crystal  space group  case  functional  remark  result  measured
trigonal Ga2AlAs3  P3m1  biaxial ε∥ = -2.4%, (10-10) plane  GFN1-xTB (tight binding)  -  strain-induced change in total energy 9.561 meV per atom; average in-plane stress (tensile positive) -2.822 GPa  -
WZrS4  -  sheet, +0.5% uniaxial strain in its plane, at right angles to a shortest lattice vector  GFN1-xTB (tight binding)  -  strain-induced change in total energy 0.063 meV per atom; uniaxial stress (tension positive) 0.304 N/m  -
tetragonal BaPtSi3  I4mm  uniaxial [001] strain of -0.5%  DFT (PBEsol)  -  mean ε_trans 0.144 %  -
monoclinic Mg2CdZnO4  Pm  -  r2SCAN meta-GGA  -  effective mass of electrons 0.27 m₀  -
GeTeO4  Cmmm  at 20 GPa  DFT (PBE)  -  hole effective mass mh* harmonically averaged over directions 0.569 m₀  -
rhombohedral CdCu4S5  R3m  -  PET-MAD-S 1.6 (machine-learned potential)  without LO-TO splitting  ω_max(Γ) 330 cm-1  -
InSe (indium monoselenide)  -  sheet  PBE+D3(BJ)  -  IP 5.99 eV  -
rhombohedral Li8GeO6  R-3  biaxial ε∥ = +0.8%, (0001) plane  GLLB-SC  doubtful  hole effective mass mh* harmonically averaged over directions 1.664 m₀  -
GeSi3  R3m  -1.5% biaxial strain in the (0001) plane  DFT (PBE)  -  minimum optical phonon frequency ω_min at the Γ point (imaginary modes negative) 93.70 cm-1  -
tetragonal CrNi4  I4/m  -  DFT (PBEsol)  -  density 9.153 g/cc; average nearest-neighbor distance 2.432 Å; a 5.505 Å; lattice parameter c 3.434 Å; average of the 12 shortest interatomic distances from the Cr site 2.445 Å  -
anatase-type SnO2  I41/amd  +3% uniaxial strain along [001], other dimensions held  DFT-LDA  -  minimum optical phonon frequency ω_min at the Γ point (imaginary modes negative) 145.6 cm-1; direction-averaged optical dielectric constant 4.238  unstrained SnO2 (rutile, P42/mnm): electronic permittivity = 4 (directional average)
rhombohedral TiAlO3  R32  -  SevenNet-0 (machine-learned potential)  -  incompressibility 202 GPa  -